{"compound": "one Pd atom on a free-standing octahedral (1T) PtSe2 monolayer missing one Se atom from the upper face and a nearest Se atom from the lower face", "method": "r2SCAN+rVV10", "remark": "this method missed its lab check", "depth of the deepest binding site below the free-atom energy (positive if bound) [eV]": 4.83, "transition-state energy relative to the isolated atom, for passage through the sheet [eV]": -2.99, "formation energy at the most stable site, referenced to bulk Pd [eV]": -0.39, "energy at the through-sheet saddle point with respect to bulk palladium [eV]": 1.45, "most favorable site energy, adatom on the perfect sheet as reference [eV]": -2.12, "saddle-point energy for permeation through the sheet, relative to an adatom on the pristine sheet [eV]": -0.28}
{"compound": "one Au atom on a free-standing octahedral (1T) PtSe2 monolayer missing one Se atom from the upper face and a nearest Se atom from the lower face", "method": "rev-vdW-DF2 on r2SCAN+rVV10 geometries", "remark": "the same calculation in r2SCAN+rVV10 missed its lab check", "depth of the deepest binding site below the free-atom energy (positive if bound) [eV]": 3.50, "transition-state energy relative to the isolated atom, for passage through the sheet [eV]": -1.68, "most favorable site energy, adatom on the perfect sheet as reference [eV]": -2.11, "saddle-point energy for permeation through the sheet, relative to an adatom on the pristine sheet [eV]": -0.29}
{"compound": "Al", "space_group": "Fm-3m, no. 225", "system": "pair of substitutional molybdenum (replacing aluminum) and interstitial oxygen atoms, supercell with 108 lattice sites", "method": "RPBE on rescaled r2SCAN geometries", "remark": "not checked against measurements; takes r2SCAN's k-mesh correction, which is too large for this functional; may not be converged with the k-mesh", "binding energy of the lowest-energy configuration found (positive = attractive) [eV]": 0.089}
{"compound": "one Cs atom on free-standing monolayer h-BN with a six-atom hole (one ring) whose 6 rim atoms each carry one H", "method": "HSE06+rVV10 on r2SCAN+rVV10 geometries", "remark": "the same calculation in r2SCAN+rVV10 missed its lab check", "depth of the deepest binding site below the free-atom energy (positive if bound) [eV]": 0.26, "transition-state energy relative to the isolated atom, for passage through the sheet [eV]": 2.54, "most favorable site energy, adatom on the perfect sheet as reference [eV]": 0.02, "saddle-point energy for permeation through the sheet, relative to an adatom on the pristine sheet [eV]": 2.83}